WMnFeZn (space group F-43m, No. 216) by OFR2 -> density of states within about 0.2 eV of the Fermi energy 0.849 states/eV per atom, mean Fermi velocity ⟨v<sub>F</sub>⟩ 1.799 10⁵ m/s, spin polarization near the Fermi level -81.27 %, maximum local spin moment 0.795 Bohr magnetons
Ag<sub>7</sub>Cu (space group P4/mmm, No. 123) by MS2 -> density of states within about 0.2 eV of the Fermi energy 0.277 states/eV per atom
Sc<sub>4</sub>Bi<sub>3</sub>S (space group Cmmm, No. 65) by r2SCAN+D3(BJ) -> density of states within about 0.2 eV of the Fermi energy 0.385 states/eV per atom
TiMoReSe<sub>6</sub> (space group P3m1, No. 156) by PBEsol+SOC -> density of states within about 0.2 eV of the Fermi energy 0.464 states/eV per atom, maximum local spin moment 0.173 Bohr magnetons, maximum absolute local orbital moment 0.081 Bohr magnetons
ZrNb<sub>3</sub>FeN<sub>5</sub> (space group Imm2, No. 44) by TM -> density of states within about 0.2 eV of the Fermi energy 0.359 states/eV per atom, spin polarization near the Fermi level -16.45 %, maximum local spin moment 2.642 Bohr magnetons
TiWNiAl<sub>5</sub> (space group P2, No. 3) by MS-PBEl -> density of states within about 0.2 eV of the Fermi energy 0.568 states/eV per atom
Mg<sub>2</sub>In<sub>2</sub>O<sub>3</sub>Te<sub>2</sub> (space group P-3m1, No. 164) by r2SCAN+D3(BJ) (remark: doubtful) -> density of states within about 0.2 eV of the Fermi energy 0.252 states/eV per atom
molybdenum (Mo), -1.5% (111) biaxial strain by LDA -> density of states within about 0.2 eV of the Fermi energy 0.626 states/eV per atom, mean Fermi velocity ⟨v<sub>F</sub>⟩ 7.954 10⁵ m/s
BaPdLiGa (space group R3m, No. 160) by TPSS -> density of states within about 0.2 eV of the Fermi energy 0.763 states/eV per atom, mean Fermi velocity ⟨v<sub>F</sub>⟩ 3.411 10⁵ m/s
VRe (space group Imma, No. 74) by SCAN -> density of states within about 0.2 eV of the Fermi energy 0.484 states/eV per atom, mean Fermi velocity ⟨v<sub>F</sub>⟩ 6.048 10⁵ m/s
Sc3Ru2Ga (space group P4/mmm), -2% biaxial strain in the (001) plane by PBEsol -> density of states within about 0.2 eV of the Fermi energy 0.470 states/eV per atom, E<sub>strained</sub> − E<sub>unstrained</sub> 9.196 meV/atom, mean biaxial stress (tension positive) -4.632 GPa
GaBSb<sub>2</sub> (space group R3m, No. 160) by PBEsol -> density of states within about 0.2 eV of the Fermi energy 0.099 states/eV per atom, G<sub>Hill</sub> 40.94 GPa, aggregate Young's modulus Y (VRH) 102.4 GPa, C<sub>11</sub> 120.5 GPa, C<sub>12</sub> 38.39 GPa, C<sub>13</sub> 35.30 GPa
Ru<sub>8</sub>Al (space group I4/mmm, No. 139) by r2SCAN -> density of states within about 0.2 eV of the Fermi energy 1.431 states/eV per atom
beta′-TaRu by PBEsol -> density of states within about 0.2 eV of the Fermi energy 1.000 states/eV per atom, mean Fermi velocity ⟨v<sub>F</sub>⟩ 4.909 10⁵ m/s
NiCo3 (space group P4/mmm) by vdW-DF2 -> density of states within about 0.2 eV of the Fermi energy 1.403 states/eV per atom, spin polarization near the Fermi level -79.32 %, maximum local spin moment 1.752 Bohr magnetons
CuAgSn<sub>6</sub> (space group R-3, No. 148) by SG4 -> density of states within about 0.2 eV of the Fermi energy 0.443 states/eV per atom
Ni<sub>2</sub>VSi (space group Pmc2<sub>1</sub>, No. 26) by LDA -> density of states within about 0.2 eV of the Fermi energy 0.743 states/eV per atom
Ba3Sn2Ge2 (space group Immm) by AM05 -> density of states within about 0.2 eV of the Fermi energy 0.572 states/eV per atom
Zr<sub>2</sub>OF<sub>5</sub> (space group I4/mmm, No. 139) by BEEF-vdW -> density of states within about 0.2 eV of the Fermi energy 0.529 states/eV per atom
NiAl<sub>5</sub> (space group P-3m1, No. 164) by rev-vdW-DF2 -> density of states within about 0.2 eV of the Fermi energy 0.395 states/eV per atom
OsReO6, sheet, +3.2% biaxial strain in its plane by LDA -> density of states within about 0.2 eV of the Fermi energy 0.479 states/eV per atom, spin polarization near the Fermi level 6.92 %, maximum local spin moment 0.448 Bohr magnetons
Co<sub>3</sub>PtCu<sub>2</sub> (space group Amm2, No. 38) by r2SCAN -> density of states within about 0.2 eV of the Fermi energy 0.725 states/eV per atom, spin polarization near the Fermi level -69.05 %, maximum local spin moment 2.055 Bohr magnetons
Zr<sub>2</sub>Sn (space group P6<sub>3</sub>/mmc, No. 194) by r2SCAN -> density of states within about 0.2 eV of the Fermi energy 0.361 states/eV per atom, G<sub>Hill</sub> 59.93 GPa, aggregate Young's modulus Y (VRH) 152.7 GPa, C<sub>11</sub> 203.0 GPa, C<sub>12</sub> 88.27 GPa, C<sub>13</sub> 50.73 GPa
Sr<sub>2</sub>RuS<sub>4</sub> (space group I4/mmm, No. 139), P = 4 GPa by r2SCAN -> density of states within about 0.2 eV of the Fermi energy 0.603 states/eV per atom